α-ThSi2-type LaGe2 | DFT (r2SCAN) | unit-cell parameter a: 4.303 Å | cell length c: 15.62 Å | density ρ: 6.526 g/cm³ | mean nearest-neighbour (NN) spacing: 2.794 Å | shortest Ge–X distance (X in the first shell): 2.541 Å | largest Ge–ligand distance in the first coordination shell: 2.554 Å; vs measured: a = 4.321, c = 14.209 Å (α-ThSi2 type), density 7.059 g/cm³ (α-ThSi2 type, pycnometric)
CaNiCu in Imma, No. 74 | DFT (r2SCAN) | E_form: -0.1 eV atom⁻¹
Na4Br3Cl in Amm2, No. 38 | DFT (r2SCAN) | average ε∞: 2.139 | directionally averaged long-wavelength refractive index: 1.462
Na2Al2STeSe2 in C2, No. 5 | DFT (r2SCAN) | hole effective mass mh* harmonically averaged over directions: 1.441 m0
HfZrSe2Te2 in P-3m1 | HSE06+D3(BJ) | E_form: -1.3 eV atom⁻¹
GeH3Cl in Cmc2_1, No. 36, pressure: 6 GPa | HSE06+D3 | calculated minimum direct band gap: 5.988 eV
Cs2SnBrCl3I2 in Fmm2, No. 42 | DFT-PBEsol | electron band mass: 0.35 m0
Sc3NiIn2 in P4/mmm | DFT (r2SCAN) | mean ρ0 × λ over crystal directions: 14.87 10⁻¹⁶ Ω m² | (ρλ)_ab: 13.85 10⁻¹⁶ Ω m² | c-axis resistivity–mean free path product: 17.45 10⁻¹⁶ Ω m²
In2Al3As4Sb in R3m, No. 160 | PET-OMAD-S (machine-learned potential) | frequency of the lowest Γ-point optical mode (negative values denote imaginary frequencies): 31.55 cm⁻¹ | directionally averaged lattice thermal conductivity κL at 300 K: 12.76 W/m-K | phonon thermal conductivity perpendicular to the c-axis at 300 K: 15.38 W/m-K | Tr(κL)/3 at 300 K with zero isotopic mass variance: 12.79 W/m-K
VBiO5 in C2/c, No. 15 | LDA+U (remark: doubtful) | hole effective mass mh* harmonically averaged over directions: 3.516 m0
MoSi2-type AlAu2 in I4/mmm | DFT-PBEsol (remark: without LO-TO splitting) | highest-frequency Γ mode without LO–TO splitting: 200 cm⁻¹
Pt5In in P-62m, +1.6% biaxial strain in the (0001) plane | DFT (r2SCAN) | calculated band-gap energy: 0.0 eV